Within HSE06 + spin-orbit coupling, the Al0.875Ga0.125N/Al0.4375Ga0.5625N interface, strained to GaN (0001) (remark: this method failed a lab check: barrier for holes) is found to have a valence-band offset (Al0.875Ga0.125N minus Al0.4375Ga0.5625N) of -0.192 eV.

Within r2SCAN+rVV10, sinoite-type Si2N2O(110) with a Pb(111) overlayer (remark: this method failed its lab check) is found to have a separation work of 0.86 J/m² and a W_ad (capped at 2γ_metal) of 0.86 J/m².